First-principles data

LDA+U run on BaSrCd2Cr4O16 (P-4m2) (remark: doubtful: it includes the strain energy of another functional's geometry) finished: energy of mixing from SrCdCr2O8 and BaCdCr2O8 in the I-4m2 structure = 3.742 meV/atom